1. rhombohedral ScGeSe<sub>3</sub> (#148): r²SCAN volume per atom 26 Å³/atom
2. PbInTeI (R3m), temperature: 300: r²SCAN+rVV10 lattice thermal conductivity along the c axis at 300 K (BTE, r2SCAN) 0.83 W m-1 K-1
3. trigonal ZnAlAsSe (#156): r²SCAN calculated E<sub>g</sub> 2.0 eV
4. Cs2AlTiO3N (R3, #146): r²SCAN calculated density 4.56 g/cm3, decomposition energy (negative if stable) 39 meV/atom, cohesive energy 5.22 eV atom⁻¹